Calculated properties

monoclinic ZrO<sub>2</sub> [No. 14], germanium–carbon defect pair (Ge<sub>Zr</sub>–C<sub>O</sub>), charge -2, on the O site with 4 Zr at 2.15 to 2.27 Å, atom: Zr with 6 O at 2.07 to 2.29 Å and 1 C at 2.26 Å, 2.3 Å from the defect | r²SCAN | ground-state q<sub>Bader</sub>(Zr): 2.54 e | Bader charge difference Δq of Zr (defective minus pristine crystal): -0.13 e